CH3CH2CH2CH2(ads) → CH3CH2CH2CH(ads) + H(ads) on C54-TiSi2(131) (Si/Ti termination, a < b < c) by RPBE//rev-vdW-DF2 (remark: not checked against measurements) => ΔEr (each adsorbed species calculated separately) 0.12 eV
OH on PtSi(011) (axes b < a < c), Si termination, precovered with 7.6 O per nm², 1.58 nm² surface supercell by rev-vdW-DF2 (remark: this method missed its lab check on clean surfaces; the surface itself rearranges; the layer rearranges into a lower form than its reference; may include a further rebuilding of the surface) => formation energy relative to H2O(g) and H2(g) -1.12 eV, change in adsorption energy relative to the clean surface (positive = weaker binding) 0.35 eV
β-Si3N4 (0001) face with 6.0 NH2/nm² plus 6.0 NH/nm², after 4.0/nm² of the NH2 were swapped for F, one impact of a neutral 25 eV Ar atom, target at 0 K, bombarded at normal incidence, line of incidence 1.43 Å from F (0.2 Å below the surface) and 1.64 Å from H (0.8 Å below), depth zero at the highest host atom, negative on the vacuum side by r2SCAN molecular dynamics (remark: one trajectory, not a mean) => ΔE_pot(t = 277.3 fs) 5.42 eV
hydroxylated α-cristobalite SiO2(101) (single silanols, 4.9 OH/nm²), band of the O-H stretch of weakly hydrogen-bonded OH bonded to Si (the higher in wavenumber of 2 such; one mode per cell) at the reacting site before the step O-HfI3* + H2O → O-HfI2(OH)* + HI (earlier: HfI4 binds at O-H and loses I as HI), 1.6 nm² supercell by DFT-PBEsol => mean length of the bonds involved in the stretch 0.977 Å
interstitial Fe in amorphous InGaZnO4, EF halfway between the valence and conduction band edges by DD-PBE0 on r2SCAN geometries (remark: not checked against measurements; a learned potential made the glass) => most stable charge state 3 e
In-Ga-Zn oxide (amorphous, 5:1:6 metal atomic ratio), O atom (bonded to 2 In and 1 Zn; 3.92 Å from the defect) at an O vacancy holding two H (charge 0; as one H on metal and a hydroxyl; the missing O was bonded to 2 In and 1 Ga; nearest metals Ga at 1.9 Å, In at 2.3 Å, In at 2.5 Å, Zn at 3.2 Å and Zn at 3.8 Å) by LAK on r2SCAN geometries (remark: such values missed their lab check; a learned potential made the glass; it may ionize in a larger cell; the sign means little, as η is near 1) => ¹⁷O quadrupole coupling C_Q (eQV_zz/h) 4.33 MHz
zinc-blende BP [F-43m], Ca on B's site by r2SCAN with HSE06 band edges (remark: this method missed its lab check) => most positive stable charge 1 e, q_min (lowest stable charge state) -1 e
gallium zinc oxide (amorphous, 1 Ga per 5 Zn), Zn atom (bonded to 5 O; 3.53 Å from the defect) at an O vacancy (charge 0; the missing O was bonded to 4 Zn; nearest metals Zn at 1.5 Å, Zn at 1.8 Å, Zn at 1.9 Å, Zn at 2.5 Å and Zn at 3.3 Å) by LAK on r2SCAN geometries (remark: such values missed their lab check; a learned potential made the glass; the sign means little, as η is near 1) => ⁶⁷Zn NQCC (C_Q) 7.9 MHz
clean Si0.5Ge0.5(100)-p(2×2) with buckled dimers, C atom (in C9H17HfN2; bonded to H, 2 C and Hf; one of 5 alike) of reacted HfCp(NMe2)3 (split into C9H17HfN2 (on Ge) and C2H6N (on Si)), at a coverage of 0.82/nm² by HSE06 ΔSCF on r2SCAN+rVV10 geometries (remark: not checked against measurements; one random arrangement of the alloy; other products may be lower) => C 1s ΔBE relative to C bound to H, 2 C and Hf in gaseous CpHf[N(CH3)2]3 -0.15 eV
SiH4 adsorbed on Si-terminated NbSi2(10-12) precovered with 3.9 N(CH3)2 per nm², 1.53 nm² cell by rev-vdW-DF2 (remark: this method missed its lab check on clean surfaces; the layer rearranges into a higher form than its reference, and a lower one may exist; it may split as it lands; an adsorbed state may be short-lived) => change in adsorption energy relative to the clean surface (positive = weaker binding) 0.55 eV
the reaction AlCl3* → AlCl2* + Cl* on Al-terminated Al3Ti(110) precovered with 17.1 Al per nm², 1.4 nm² cell by harmonic transition-state theory on RPBE//rev-vdW-DF2 (remark: the surface itself rearranges; may be too fast, as any rise to the separated fragments isn't counted) => log10 of the rate constant of the forward reaction in s⁻¹ at 200 °C 11.6, log10 of the rate constant of the forward reaction in s⁻¹ at 300 °C 11.8, log10 of the rate constant of the forward reaction in s⁻¹ at 400 °C 11.9
β-Ga2O3 [C2/m], Rh on Ga's site, octahedral Ga site, neutral, 1e20 defects/cm³, averaged over directions by r2SCAN + T-matrix and Boltzmann transport (remark: this method missed its lab check) => phonon thermal conductivity at 300 K with the defect's mass mismatch but unchanged force constants 18.3 W/(m·K), κL (300 K, defect IFC perturbation only) 18.0 W/(m·K)
product adduct in the gas-phase ligand-exchange reaction of WOF4 with Ga(CH3)3 to give WO(CH3)F3 and Ga(CH3)2F, singlet state by ωB97M-V//ωB97X-D3(BJ) (ωB97X-V for some structures) (remark: not checked against measurements) => relative enthalpy ΔH at 298 K (isolated reactants taken as zero) -99.2 kJ mol⁻¹
gaseous BCl(OtBu), name: (tert-butoxo)chloroboron by G0W0@ωB97X-D3(BJ)//ωB97X-D3(BJ) (remark: not checked against measurements) => BE of occupied level 13 (levels counted from the highest, degeneracies grouped) 15.5 eV, BE of occupied level 14 (levels counted from the highest, degeneracies grouped) 16.2 eV, BE of occupied level 15 (levels counted from the highest, degeneracies grouped) 17.2 eV, BE of occupied level 16 (levels counted from the highest, degeneracies grouped) 20.0 eV, BE of occupied level 17 (levels counted from the highest, degeneracies grouped) 23.0 eV, BE of occupied level 18 (levels counted from the highest, degeneracies grouped) 25.5 eV
gallium zinc oxide (amorphous, 2 Ga per 1 Zn), O vacancy (charge +1; the missing O was bonded to 2 Ga and 1 Zn; nearest metals Ga at 1.7 Å, Ga at 1.7 Å, Zn at 2.1 Å, Zn at 3.6 Å and Zn at 3.8 Å) by DFT-r2SCAN (remark: not checked against measurements; a learned potential made the glass; this form is never the stable one in HSE06) => root-mean-square width of the entire electron spin resonance spectrum arising from indium, gallium and hydrogen hyperfine interactions 49.8 mT, overall ESR hyperfine broadening from In, Ga and H nuclei (standard deviation σ, single dominant nucleus excluded) 14.0 mT, unpaired-spin participation ratio relative to the cell size (about 170 atoms) 0.053
In-Ga-Zn oxide (amorphous, 1:3:2 metal atomic ratio), Ga atom (bonded to 4 O; 3.35 Å from the defect) (the lower in shift of 2 such) at interstitial H (charge -1; as H on metal; nearest metals Ga at 1.8 Å, In at 1.9 Å, Ga at 3.1 Å, Ga at 3.3 Å and Ga at 3.3 Å) by DFT-r2SCAN (remark: not checked against measurements; a learned potential made the glass; usually not the lowest form at this charge; includes a lasting rearrangement of the glass; without the cell's charged background, about 0.2 eV higher per unit of positive charge; with the core hole its sign may differ) => ΔEB(Ga 1s, initial state) with respect to the pristine-film Ga average 0.00 eV, initial-state Ga 1s core-level binding energy shift relative to the same atom in the defect-free structure 0.02 eV
(010)-oriented monoclinic ZrO2 between two (001)-oriented TiN electrodes with O added at an areal density of 5.5 nm⁻², Ti atom (bonded to 1 H at 1.75 Å and 6 N at 2.12 to 2.27 Å; bonded to the added H; 4.3 Å into the electrode from the electrode's outer plane) at interstitial H (3.3 Å into the electrode from the electrode's outer plane) in a stack by DFT-r2SCAN (remark: one small model of the interface; a lower structure may be missing) => Bader charge on Ti in the ground state 1.76 e
COOH adsorbed on Ir(211) precovered with 9.1 CO per nm², 1.09 nm² cell by rev-vdW-DF2 => shortest adsorbate-to-substrate O–Ir bond distance 2.15 Å, shortest adsorbate-to-substrate C–Ir bond distance 2.01 Å, length of the longest O-C bond within the adsorbed species 1.32 Å, adsorbate O–H bond length 0.99 Å
EtSH adsorbed on hydroxylated monoclinic ZrO2(001), with 7.5 bridging OH per nm², non-dissociative adsorption, θ = 0.93 nm⁻² by RPBE-D3//r2SCAN+rVV10 (remark: not checked against measurements) => adsorption energy, defined as E(adsorbate/surface) − E(surface) − E(free adsorbate) -0.70 eV
decomposition of HCOOH* to COOH* + H* on the (321) surface of molybdenum precovered with ethylbenzene at 1.2 molecules per square nanometer, 1.67 nm² cell, PhEt: ethylbenzene by r2SCAN+rVV10//rev-vdW-DF2 (remark: not checked against measurements) => ΔEr (each adsorbed species calculated separately) -0.68 eV
Si [Fd-3m], substitutional Cd on the Si site at a perfect screw dislocation, Burgers vector 1/2⟨110⟩, line along ⟨110⟩, core structure: glide set, reconstructed with a double period, one defect per 15.4 Å of line by DFT-r2SCAN => shortest interatomic distance to Cd at the core in charge state 0 2.55 Å, Loewdin partial charge of the cadmium atom at the dislocation core, for overall defect charge 0 1.25 e, distance of the lowest-energy site from the dislocation core centre, charge state 0 2.8 Å, ΔV/V (Voronoi) of its most favorable site in the clean core (q = 0) 4.8 %
transfer of one hydrogen atom from Rh(CH2CHCH2)(CO)2* to the surface, leaving Rh(CH2CHCH)(CO)2*, on Al/Rh-terminated RhAl(110) with Rh preadsorbed at an areal density of 15.8 nm⁻², 1.01 nm² surface supercell by rev-vdW-DF2 => C-H separation at the saddle point for the dissociating bond 1.56 Å, abs(ν_imag) at the TS, rigid slab 752 cm-1, Q_ads^TS (Bader, net) -0.50 e, ZPE correction to the forward barrier -0.20 eV
In-Ga-Zn oxide (amorphous, 10:1:1 metal atomic ratio), In atom (bonded to 6 O; 3.96 Å from the defect) at interstitial H (charge -1; as H on metal; nearest metals In at 1.8 Å, Zn at 2.2 Å, In at 2.8 Å, In at 3.2 Å and In at 3.2 Å) by DFT-r2SCAN (remark: such values missed their lab check, which had only other elements; a learned potential made the glass; usually not the lowest form at this charge; includes a lasting rearrangement of the glass) => ¹¹⁵In quadrupole coupling C_Q (eQV_zz/h) 268 MHz, electric field gradient asymmetry parameter 0.50
bare CoSi2(111), ending in a Si-Co-Si trilayer, ordered monolayer of the thiol C12H26S (R-SH → RS* + ½ H2, R = dodecyl), 5.47 molecules/nm², 2 per cell by optB88-vdW on rev-vdW-DF2 geometries (remark: this kind of calculation missed its lab check; such changes were mostly too negative; noisy by about 0.05 eV) => work-function modification Δϕ due to the coating -2.35 eV